DFT results

O4SiSn [C2, monoclinic]; PBEsol; direction-averaged hole mass m_h (harmonic mean): 2.176 m₀; arithmetic mean of the Voigt and Reuss shear moduli: 13.04 GPa; Young's modulus (Voigt–Reuss–Hill average): 32.59 GPa; Poisson's ratio (Hill): 0.250; isotropic aggregate V_P: 3.457 km s⁻¹; S-wave velocity of the polycrystalline material: 1.996 km s⁻¹
MnZn [Pm-3m], (110) surface, 4.2 Å film; WC (remark: not the ground state); net magnetic moment μ: 1.77 μ_B/atom
tantalum niobium carbide Ta2NbC3 [Immm, orthorhombic], neutral Ta vacancy, 30-site supercell, all Δμ = 0 relative to the elemental phases; LDA (remark: doubtful: it includes the strain energy of another functional's geometry); defect formation energy: 4.91 eV
ReSSe [P-6m2, hexagonal]; optB88-vdW; electronic DOS in a window of about ±0.4 eV centered on the Fermi energy: 0.772 states/eV per atom
PdNi intermetallic [C2/m, monoclinic]; PBE; electronic DOS in a window of about ±0.2 eV centered on the Fermi energy: 1.568 states/eV per atom; mean carrier speed at the Fermi energy: 2.290 10⁵ m/s; spin polarisation near the Fermi level: -79.69 %; maximum spin magnetic moment on a single atom: 0.863 Bohr magnetons
CrTaO4 [I41md]; HSE06; net magnetic moment μ: 0.50 μ_B/atom
NaCl-type lanthanum monotelluride (110) surface, 6.8 Å thick film; r²SCAN; surface energy per unit area: 0.74 J/m²
tin copper oxide SnCuO2 [P4mm, tetragonal], 2D form, 1-layer-thick film; rVV10 (remark: doubtful); vacuum work function: 5.13 eV
molybdenum ruthenium iridium oxide MoRu2IrO8 [Pm, monoclinic]; r²SCAN; formation energy: -1.39 eV/atom
NbSeTe [P-3m1], sheet, 5 layers; rev-vdW-DF2 (remark: doubtful); vacuum work function: 5.52 eV
Hg2STe [R3m, rhombohedral]; LDA; electronic DOS in a window of about ±0.2 eV centered on the Fermi energy: 0.092 states/eV per atom
GeO8Si3 [Cmmm, orthorhombic], B at the Si position (site 2 of 2), substituted fraction x = 1/6; rSCAN (remark: doubtful: it includes the strain energy of another functional's geometry); substitutional energy: 6.04 eV
TaPO5 [P4/nmm]; r²SCAN; formation energy: -2.79 eV/atom
NiIr3 [Pm-3m]; rSCAN (remark: doubtful); enthalpy of mixing ΔH_mix with respect to pure Fm-3m iridium and Fm-3m nickel: 72.89 meV/atom
dihafnium sulfide [P6_3/mmc, hexagonal], neutral C interstitial, 24-atom host supercell, Hf-rich regime; PW91 (remark: doubtful: it includes the strain energy of another functional's geometry); defect formation energy: -1.69 eV
HfSSe [P3m1, trigonal], 2D form, N = 3 layers; LDA (remark: doubtful); valence band maximum below the vacuum level: 6.03 eV